Computed values

HfZrTiS6 [R3] (on the lattice of HfZrTiSe6) was studied in PBE+D3(BJ), where its average nearest-neighbor distance ⟨dNN⟩ equals 2.492 Å and its average of the 3 shortest interatomic distances from the S site equals 2.534 Å.

Within r2SCAN+D3(BJ), Hf3NbS8 [P2/m] (+3% uniaxial strain along [010], other dimensions held) is found to have an average nearest-neighbor distance ⟨dNN⟩ of 2.514 Å, a minimum first-shell distance around Hf of 2.520 Å and a longest Hf–neighbour distance in the first coordination sphere of 2.553 Å.